Computed values

Q: What does HISS give for Au2InSn2Sb [P-4m2]?
A: The computed band gap is 0.00 eV.

Q: What does r2SCAN+SOC give for PdPtAgZn [I4/mmm]?
A: The computed band gap is 0.00 eV.

Q: What does HSE03+SOC give for Sr<sub>3</sub>Ca<sub>3</sub>CoCu<sub>2</sub>Al<sub>3</sub> [Cm] (at 1 GPa)?
A: The computed band gap is 0.00 eV.

Task: estimate the r²SCAN result for GaAlB<sub>2</sub>N<sub>4</sub> [Amm2] (+1.6% biaxial strain in the (001) plane, other dimensions held).
Answer: computed band gap 3.62 eV

Task: estimate the vdW-DF-C09 result for Cd<sub>4</sub>S<sub>2</sub>SeTe [I-42m].
Answer: computed band gap 0.69 eV

Task: estimate the HSE12s result for BAl3PSb3 [R3m].
Answer: computed band gap 0.00 eV

Task: estimate the HISS result for Co2CdGe2 [P-3m1].
Answer: computed band gap 0.00 eV

Q: What does HSE06+D3(BJ) give for W4S3Se5 [P3m1] (+2.4% biaxial strain in the (0001) plane, other dimensions held)?
A: The computed band gap is 0.55 eV.